Calculated properties

Compound; Symmetry; Case; Functional; Remark; Result
4H-SiC; P6_3mc, no. 186; H_i-Mg_Si pair, quasi-cubic (k) Si site, total magnetic moment 2 μB for q = +1 and 1 μB for q = 0, metastable configuration for q = +1; HSE06 + one-dimensional multiphonon theory; "near or past the s-wave limit, so it only shows fast capture; such values missed their lab check badly, and real capture can be far faster"; "direct non-radiative multiphonon capture cross-section for holes at room temperature, defect initially in charge state 0 3.7e-14 cm²; direct non-radiative multiphonon capture cross-section for holes at 150 K, defect initially in charge state 0 5.6e-14 cm²; direct non-radiative multiphonon capture cross-section for holes at 450 K, defect initially in charge state 0 2.8e-14 cm²; hole capture coefficient C_p at room temperature by direct multiphonon capture, initial charge state 0 3.4e-07 cm³/s; E_a of the hole-capture cross-section σ_p(T) around 300 K (initial charge state q = 0) -0.02 eV"
diamond cubic Si; -; Ni_i-N_Si pair, net magnetization 1 μB (q = 0), 0 μB (q = -1); DD-r2SCAN + one-dimensional multiphonon theory with HSE06 coupling; "from an extrapolated curve; other routes probably dominate; such values missed their lab check badly, and real capture can be far faster"; "σ_n(T = 300 K) for direct multiphonon capture of an electron at a defect of charge 0 3e-22 cm²; direct non-radiative multiphonon capture cross-section for holes at room temperature, defect initially in charge state -1 5.4e-17 cm²"
β-Si3N4; P63/m; C on N's site next to interstitial H, on the N site with 3 Si neighbours at a mean 1.74 Å, net spin 1 μB at charge -1 and 0 μB at charge -2, in a metastable form at charge -2; r2SCAN + one-dimensional multiphonon theory with HSE06 coupling; "one charge is never the lowest (negative U); the pair isn't bound at some charges; such values missed their lab check badly, and real capture can be far faster"; σ_n(T = 300 K) for direct multiphonon capture of an electron at a defect of charge -1 6.4e-23 cm²